{"compound": "diamond cubic Si", "space_group": "Fd-3m", "system": "S on Si's site next to interstitial H, charge 0, spin 1/2, about C3v symmetry, nucleus: Si with 1 H at 1.52 Å and 3 Si at 2.33 Å, 4.53 Å from the atom with the most spin", "method": "PBEsol on HSE06 geometries", "remark": "the cell is far too small for this state; the isotropic part lacks core polarization", "isotropic part of the ²⁹Si hyperfine tensor [MHz]": -31.9, "axial spin-dipolar term b of the ²⁹Si A-tensor (A∥ = a_iso + 2b) [MHz]": -0.32}
{"compound": "4H-SiC", "space_group": "P63mc", "system": "Ga on Si's site next to Ga on Si's site, 4H polytype, charge -1, spin 1/2, on the hexagonal site of Si and the hexagonal site of Si, about Cs symmetry, nucleus: Si with 4 C at 1.82 to 1.90 Å, 1.82 Å from the atom with the most spin", "method": "DD-PBE0 on HSE06 geometries", "remark": "the isotropic part lacks core polarization", "isotropic part of the ²⁹Si hyperfine tensor [MHz]": 19.0, "axial spin-dipolar term b of the ²⁹Si A-tensor (A∥ = a_iso + 2b) [MHz]": -0.06}